formula	space group	theory	remark	result	experimental value
Ba5Ti3O11	Amm2	the RPA on formation and cohesion (on PBEsol's orbitals)	from hcp Ti	formation energy in the random phase approximation -3.25 eV per atom	-
ε-zirconium dihydride	-	the RPA on formation and cohesion (on PBE's orbitals)	-	formation energy in the random phase approximation -0.57 eV per atom; cohesive energy in the random-phase approximation 4.09 eV per atom	formation enthalpy = -40.4 kcal/mol, or -0.584 eV/atom (single crystal, 298.15 K), cohesive energy = 4.19 eV per atom
KClO4 (potassium chlorate(VII))	Pnma, orthorhombic	the RPA on formation and cohesion (on PBEsol's orbitals)	-	formation energy in the random phase approximation -0.61 eV per atom; cohesive energy in the random-phase approximation 2.53 eV per atom	formation enthalpy = -433.46 kJ/mol (298 K)
1T-Sc2CCl2	P-3m1	the RPA on formation and cohesion (on PBEsol's orbitals)	-	formation energy in the random phase approximation -1.77 eV per atom; cohesive energy in the random-phase approximation 5.03 eV per atom	-